First-principles data

SrHOCl (P63mc), (11-20) surface, 10.3 Å film by HISS → conduction band minimum below the vacuum level 1.14 eV
tetragonal Sc₅ZrIn₄(110) surface (P4/mmm), 9.3 Å thin film by optB88-vdW → electron work function 3.88 eV
orthorhombic ordered Na₂AgP₀.₅Sb₀.₅ (Amm2) by DFT (PBEsol) → computed maximum bandgap in the neighbourhood of the Fermi energy 0.567 eV, computed gap between the highest occupied and lowest unoccupied levels 0.567 eV
tetragonal PdNi₂Zn₃(110) surface (P4/mmm), 7.8 Å thin film by GAM (remark: doubtful: it includes the strain energy of another functional's geometry) → E_surf 1.51 J/m^2
monoclinic RaCuB₂O₅ (C2) by PBE0 → computed gap between the highest occupied and lowest unoccupied levels 4.650 eV, largest atomic spin magnetic moment 0.758 μ_B
Sc2Pd2Sn (P4/mbm) by SevenNet-0 (machine-learned potential) → bulk elastic modulus 104 GPa
BaCaCuO3 (C2/m), (100) surface, 18.6 Å film by DFT (PBEsol) (remark: doubtful) → electron work function 2.06 eV
Hf2Ga2Al (Fdd2), (100) surface, 11.6 Å film by HSE03 → electron work function 4.00 eV
orthorhombic Mg₂AgGaSe₂S₂ (Fmm2) by hybrid DFT (HSE06) → average nearest-neighbor distance around Se (CN = 4) 2.547 Å
trigonal MgCd₂S₃(101̄0) surface (P3̄m1), 13.1 Å thin film by DFT (PBEsol) → E_surf 0.99 J/m^2
Co2HfCSi (Cmcm), neutral C vacancy, 30-atom cell by DFT (PBEsol) → DOS near EF (about ±0.4 eV) 0.694 states/eV per atom
monoclinic SrLa₂SnO₆ (P2₁/c), indium at the tin position, 1-in-4 replacement by DFT (PBEsol) → substitution energy E_sub 1.51 eV
monoclinic CdSiPAs (Cc) by HISS → computed Eg 2.08 eV
monoclinic ordered Sc₀.₅Al₀.₅N (Pm), neutral aluminum vacancy (site 3 of 4), supercell of 32 atoms by DFT (PBEsol) (remark: doubtful: the cell, or its vacuum, may be too small for this result) → net spin magnetic moment per cell 1 μ_B, largest atomic spin magnetic moment 0.226 μ_B
hexagonal ZrAuGa(112̄0) surface (P6̄m2), 8.7 Å thin film by DFT-LDA (remark: doubtful: it includes the strain energy of another functional's geometry) → E_surf 2.04 J/m^2
monoclinic GeS₂ (Pc), silicon at the germanium position (site 5 of 6), 1-in-12 replacement by hybrid DFT (HSE06) (remark: doubtful: it includes the strain energy of another functional's geometry) → substitution energy E_sub -0.99 eV
cubic Sr₂MoAlO₆ (Fm3̄m), neutral strontium vacancy, supercell of 40 atoms by TM → DOS near EF (about ±0.4 eV) 0.293 states/eV per atom, spin polarization near the Fermi level 50.43 %, net spin magnetic moment per cell 1.971 μ_B, largest atomic spin magnetic moment 0.421 μ_B
tetragonal LaTa₂SiGeC (P4mm) by optB86b-vdW → DOS near EF (about ±0.4 eV) 0.541 states/eV per atom
TiRh5Ga4 (P4/mmm), (110) surface, 6.2 Å film by DFT (r2SCAN) → electron work function 4.70 eV
orthorhombic AgBi₃O₄Br₂ (Amm2), tin at the bismuth position (site 2 of 3), 1-in-9 replacement by DFT (PBEsol) (remark: doubtful: it relaxed to a cell whose proportions differ from the given one's by over 8%) → net spin magnetic moment per cell 1 μ_B, largest atomic spin magnetic moment 0.165 μ_B
orthorhombic ordered BiSeI₀.₅Cl₀.₅ (Pmn2₁) by DFT (PBEsol) → CBM effective mass 0.29 m0
monoclinic Sc₃Ni₇B₂ (C2/m), neutral interstitial nitrogen atom, supercell of 36 atoms by DFT (PBEsol) → DOS near EF (about ±0.4 eV) 0.548 states/eV per atom
orthorhombic ordered Hf₀.₅Zr₀.₅Ge(110) surface (Pmc2₁), 9.4 Å thin film by DFT (r2SCAN) → electron work function 3.22 eV
rhombohedral V₂WMo₂(0001) surface (R3̄m), 4.4 Å thin film by hybrid DFT (HSE06) (remark: doubtful: it includes the strain energy of another functional's geometry) → E_surf 3.15 J/m^2